{"formula": "CaNb3O6", "sg": "Immm", "xc": "PBEsol+U", "electronic contribution to the dielectric constant": 11.5, "ionic dielectric constant ε_ion": 13.3, "refractive index n": 3.39, "birefringence Δn": 0.357, "electronic zero-frequency reflectivity R(0)": 0.296, "electronic polarisability [Å³ per formula unit]": 22.6}
{"formula": "Sr2WN3", "sg": "P-1", "xc": "HSE06 + spin-orbit coupling", "intrinsic S at 900 K [uV/K]": -866}
{"formula": "TiSiO4", "sg": "F-43m", "xc": "r2SCAN", "NLO coefficient d_powder [pm/V]": 3.99, "maximum SHG coefficient d for parallel pump and harmonic polarizations [pm/V]": 5.45, "refractive index n": 1.569, "nonlinear optical Miller delta δ_M [pm/V]": 1.281}
{"formula": "MnCr2Se3S", "sg": "Cm", "xc": "r2SCAN", "maximum phonon wavenumber [cm-1]": 351, "highest longitudinal-optic mode frequency at the Brillouin zone centre [cm-1]": 346, "phonon band centre [cm-1]": 186, "Debye temperature θ_D from the average phonon frequency [K]": 356, "max. phononic bandgap width [cm-1]": 0, "zero-point energy correction [meV atom⁻¹]": 34.5}